Calculated properties

r2SCAN+SOC run on BaZrWN4 (P21/m) finished: ΔHf = -1.14 eV per atom
r2SCAN run on CsLiCdO₂ (C2/m) finished: ΔHf = -1.47 eV per atom
N12 run on NaCuP₆O₁₆ (C2/m) finished: ΔHf = -1.99 eV per atom
r2SCAN run on PdAu2In (I-4m2) finished: ΔHf = -0.30 eV per atom
PET-OMat-S (machine-learned potential) run on Rb₃KNa₂Li₂Te₄ (Fmm2) finished: ΔHf = -1.03 eV per atom
SevenNet-l3i5 (machine-learned potential) run on BaGe7As3P9 (P1) finished: ΔHf = -0.17 eV per atom
optB88-vdW run on HfZr₃S₆ (C2/m) (remark: doubtful: it includes the strain energy of another functional's geometry) finished: ΔHf = -1.89 eV per atom
LDA+SOC run on RhTeBr (P3m1), free-standing 2D crystal, 1-layer slab finished: ΔHf = -0.51 eV per atom